| formula | system | method | remark | result |
|---|---|---|---|---|
| α-quartz SiO2(0001) with 9.7 geminal silanols per nm², after 6.3 exchanges per nm² of OH for Cl | one impact of a neutral 25 eV Ar atom, incident along the normal, aimed at a point 0.1 Å from the highest Si atom, on a line that passes 1.97 Å from Cl 2.7 Å above the top and 1.32 Å from H 1.7 Å above the top, slab at 0 K | PBEsol on r2SCAN geometries | not checked against measurements; one trajectory, not a mean; too near zero to tell its sign | lasting energy change (of the relaxed slab and whatever left it, at rest, over the untouched slab and the free projectile) 0.32 eV |
| bare Si(100), with buckled dimers (p(2×2)) | one impact of a neutral 25 eV F atom, incident along the normal, on a line that passes 1.79 Å from Si at the top and 0.84 Å from Si 1.4 Å below the top, slab at 0 K | RPBE on r2SCAN geometries | not checked against measurements; not converged with the k-mesh; one trajectory, not a mean | lasting energy change (of the relaxed slab holding the F and whatever left it, at rest, over the untouched slab and the free projectile) -1.05 eV |
| hydroxylated monoclinic HfO2(001), with 7.6 bridging OH per nm², after adding 7.6 HF per nm² | one impact of a neutral 25 eV Ar atom, perpendicular incidence, path 1.80 Å from H lying 0.1 Å above the top and 0.96 Å from F lying 0.9 Å below the top, slab temperature 0 K | RPBE on r2SCAN geometries | not checked against measurements; a longer run might end differently; one trajectory, not a mean | lasting energy change (of the relaxed slab and whatever left it, at rest, over the untouched slab and the free projectile) 0.46 eV |
| 1L-WSe2 | one impact of a neutral 25 eV Xe atom, perpendicular impact, aimed 0.51 Å laterally from a surface Se at the very top and 1.48 Å from a W atom 1.7 Å beneath the top, 0 K slab | PBEsol on r2SCAN geometries | not checked against measurements; one trajectory, not a mean | lasting energy change (of the relaxed slab and whatever left it, at rest, over the untouched slab and the free projectile) 6.38 eV |
| (2×1)-O phase on Mo(110), with half a monolayer of O in threefold hollow sites | one impact of a neutral 50 eV Ar atom, perpendicular incidence, path 0.72 Å from O lying 1.1 Å above the top and 0.97 Å from Mo lying 0.1 Å below the top, slab temperature 0 K | r2SCAN+rVV10 on r2SCAN geometries | not checked against measurements; one trajectory, not a mean | lasting energy change (of the relaxed slab and whatever left it, at rest, over the untouched slab and the free projectile) 0.58 eV |